Calculated properties

formula & space group & case & theory & κ_L along a in a single 100 nm grain [W m⁻¹ K⁻¹] & single-grain lattice thermal conductivity κ_l (b axis, 100 nm grain) [W m⁻¹ K⁻¹] & c-axis lattice thermal conductivity of a single 100 nm grain [W m⁻¹ K⁻¹] \\
\hline
PrScO3 & Pnma & at 600 K & r²SCAN & 2.1 & 2.2 & 2.3 \\
V₃MnO₈ & Cm & calculated at 600 K & r²SCAN+U & 2.1 & 2.8 & 1.6 \\
MnCa₆N₅ & P6₃/mcm & calculated at 600 K & r²SCAN & 2.2 & 2.2 & 2.3 \\
scheelite-type hafnium orthosilicate & - & calculated at 300 K & r²SCAN & 9.2 & 9.2 & 6.7 \\